GGA-PBEsol run on tetragonal Ta-W-Mo compound Ta3W2Mo (P4/mmm) (remark: without LO-TO splitting) finished: highest phonon wavenumber at q = 0 (without LO–TO splitting) = 230 cm-1
r²SCAN run on tetragonal NiAl4Ge (nickel aluminum germanide) (P4/mmm) (remark: without LO-TO splitting) finished: highest phonon wavenumber at q = 0 (without LO–TO splitting) = 372 cm-1
LDA run on hcp palladium (remark: without LO-TO splitting) finished: highest phonon wavenumber at q = 0 (without LO–TO splitting) = 232 cm-1
HSE06 run on rhombohedral Pb2HfNbO6 (lead hafnium niobium oxide) (R3m) (remark: without LO-TO splitting) finished: highest phonon wavenumber at q = 0 (without LO–TO splitting) = 778 cm-1
HSE06+D3(BJ) run on TiPtS2Se2 (P-3m1) (remark: without LO-TO splitting) finished: highest phonon wavenumber at q = 0 (without LO–TO splitting) = 376 cm-1
optB86b-vdW run on NbPt2 (I4/mmm) (remark: without LO-TO splitting) finished: highest phonon wavenumber at q = 0 (without LO–TO splitting) = 174 cm-1
GGA-PBEsol run on hexagonal LiCuS (lithium copper sulfide) (P63/mmc) (remark: without LO-TO splitting) finished: highest phonon wavenumber at q = 0 (without LO–TO splitting) = 368 cm-1
r²SCAN run on tetragonal CaAuZn2Si (calcium gold zinc silicide) (I4mm), -2.4% uniaxial strain along [100] (remark: without LO-TO splitting) finished: highest phonon wavenumber at q = 0 (without LO–TO splitting) = 335 cm-1
MACE-MPA-0 (machine-learned potential) run on tetragonal tungstic oxide (P-421m), +1.5% biaxial strain in the (001) plane, other dimensions held (remark: without LO-TO splitting) finished: highest phonon wavenumber at q = 0 (without LO–TO splitting) = 949 cm-1
GGA-PBEsol run on monoclinic YSc2In2N5 (yttrium scandium indium nitride) (C2/m) (remark: without LO-TO splitting) finished: highest phonon wavenumber at q = 0 (without LO–TO splitting) = 575 cm-1
GGA-PBEsol run on AlB2-type NbB2 (P6/mmm), +1.6% biaxial strain in the (10-10) plane, other dimensions held (remark: without LO-TO splitting) finished: highest phonon wavenumber at q = 0 (without LO–TO splitting) = 801 cm-1
PET-OMAD-S (machine-learned potential) run on Mg3Zn2SeTe4 (R3m) (remark: without LO-TO splitting) finished: highest phonon wavenumber at q = 0 (without LO–TO splitting) = 308 cm-1
GGA-PBEsol run on rhombohedral Al2GaBN4 (R3m) (remark: without LO-TO splitting) finished: highest phonon wavenumber at q = 0 (without LO–TO splitting) = 1097 cm-1
GGA-PBEsol run on orthorhombic AgSbSn (Amm2) (remark: without LO-TO splitting) finished: highest phonon wavenumber at q = 0 (without LO–TO splitting) = 110 cm-1
PBEsol+SOC run on rhombohedral BaPdH6 (barium palladium hydride) (R-3m) (remark: without LO-TO splitting) finished: highest phonon wavenumber at q = 0 (without LO–TO splitting) = 1962 cm-1
GGA-PBEsol run on tetragonal Sr3La2O6 (strontium lanthanum oxide) (I4/mmm) (remark: without LO-TO splitting) finished: highest phonon wavenumber at q = 0 (without LO–TO splitting) = 589 cm-1
HSE06 run on orthorhombic tantalum disilicide (Cmcm) (remark: without LO-TO splitting) finished: highest phonon wavenumber at q = 0 (without LO–TO splitting) = 446 cm-1
GGA-PBEsol run on tetragonal Rh2BaAsP (I4mm) (remark: without LO-TO splitting) finished: highest phonon wavenumber at q = 0 (without LO–TO splitting) = 344 cm-1
SevenNet-l3i5 (machine-learned potential) run on ScIn3AlN5 (R3m), +2% uniaxial strain along [1-100] (remark: without LO-TO splitting) finished: highest phonon wavenumber at q = 0 (without LO–TO splitting) = 701 cm-1
r²SCAN run on orthorhombic MgSn2Sb2 (magnesium tin antimonide) (Cmc21) (remark: without LO-TO splitting) finished: highest phonon wavenumber at q = 0 (without LO–TO splitting) = 209 cm-1
MACE-MPA-0 (machine-learned potential) run on trigonal diindium selenide (P-3m1), -1% biaxial strain in the (11-20) plane (remark: without LO-TO splitting) finished: highest phonon wavenumber at q = 0 (without LO–TO splitting) = 101 cm-1
GGA-PBEsol run on monoclinic In2B2AsP3 (Pm) (remark: without LO-TO splitting) finished: highest phonon wavenumber at q = 0 (without LO–TO splitting) = 693 cm-1
HSE06 run on monoclinic Sc3Se2S2 (C2/m), +1% biaxial strain in the (001) plane (remark: without LO-TO splitting) finished: highest phonon wavenumber at q = 0 (without LO–TO splitting) = 313 cm-1
r²SCAN run on orthorhombic InAuSb2 (indium gold antimonide) (Pmm2) (remark: doubtful: the cells may differ in a second way, such as a distortion that only some of them made, so their differences needn't come from the stated change; without LO-TO splitting) finished: highest phonon wavenumber at q = 0 (without LO–TO splitting) = 142 cm-1